Calculated properties

We ran r2SCAN on Y$_3$GeC in #63 and found that its electron occupation of the 4d subshell per yttrium atom is 1.9, its electron occupation of the 4s subshell per germanium atom is 1.4, its E$_F$-referenced center of mass of the occupied Ge 4s partial DOS is -8.31 eV, its electron occupation of the 4p subshell per germanium atom is 3.2, its E$_F$-referenced center of mass of the occupied Ge 4p partial DOS is -2.06 eV and its electron occupation of the 2p subshell per carbon atom is 3.4.